Formula  Symmetry  Method  Result
Yb2Ru2O7  Fd-3m  r2SCAN meta-GGA  magnitude of the Yb spin magnetic moment with spin-orbit coupling 0.75 Bohr magnetons; magnitude of the Ru spin magnetic moment with spin-orbit coupling 1.22 Bohr magnetons
Sn₂Ti  I4/mcm  r2SCAN meta-GGA  magnitude of the Ti spin magnetic moment with spin-orbit coupling 0.64 Bohr magnetons
PtNiF₆  P3̄1c  r²SCAN+U  magnitude of the Ni spin magnetic moment with spin-orbit coupling 1.74 Bohr magnetons; spin contribution to the total magnetic moment with SOC 1.99 μB per formula unit
PuSr₃Na₂O₆  C2/m  r2SCAN meta-GGA  magnitude of the Pu spin magnetic moment with spin-orbit coupling 3.42 Bohr magnetons
Ac2CdMnO6  C2/m  r²SCAN+U  magnitude of the Mn spin magnetic moment with spin-orbit coupling 2.64 Bohr magnetons
Ti4GaSn  P-6m2  r2SCAN meta-GGA  magnitude of the Ti spin magnetic moment with spin-orbit coupling 0.37 Bohr magnetons; spin contribution to the total magnetic moment with SOC 0.82 μB per formula unit
BaCm(CO₃)₂F  R3̄m  r2SCAN meta-GGA  magnitude of the Cm spin magnetic moment with spin-orbit coupling 6.23 Bohr magnetons
SnFeMg₁₄  P6̄m2  r2SCAN meta-GGA  magnitude of the Fe spin magnetic moment with spin-orbit coupling 3.15 Bohr magnetons; spin contribution to the total magnetic moment with SOC 2.32 μB per formula unit
RuCu₂Ac₃O₉  C2/m  r2SCAN meta-GGA  magnitude of the Cu spin magnetic moment with spin-orbit coupling 0.52 Bohr magnetons; magnitude of the Ru spin magnetic moment with spin-orbit coupling 1.53 Bohr magnetons
NpNiRa₂O₆  Fm3̄m  r²SCAN+U  magnitude of the Ni spin magnetic moment with spin-orbit coupling 1.68 Bohr magnetons; magnitude of the Np spin magnetic moment with spin-orbit coupling 1.07 Bohr magnetons; spin contribution to the total magnetic moment with SOC 2.94 μB per formula unit
CuCe₂RbTe₄  Cmcm  r²SCAN+rVV10  magnitude of the Ce spin magnetic moment with spin-orbit coupling 1.01 Bohr magnetons
Co2Te5  C2/c  r2SCAN meta-GGA  magnitude of the Co spin magnetic moment with spin-orbit coupling 0.72 Bohr magnetons; spin contribution to the total magnetic moment with SOC 0.99 μB per formula unit
Ta₂CrMg₂O₈  P1̄  r²SCAN+U  magnitude of the Cr spin magnetic moment with spin-orbit coupling 3.06 Bohr magnetons
SnMnGeO₅  C2/c  r²SCAN+U  magnitude of the Mn spin magnetic moment with spin-orbit coupling 4.17 Bohr magnetons
NpPdNaSe₃  P2₁/m  r²SCAN+rVV10  magnitude of the Np spin magnetic moment with spin-orbit coupling 2.95 Bohr magnetons
Pb₅Cu₂(CO₃)(SO₄)₃(OH)₆  Pmn2₁  r²SCAN+U+rVV10  magnitude of the Cu spin magnetic moment with spin-orbit coupling 0.73 Bohr magnetons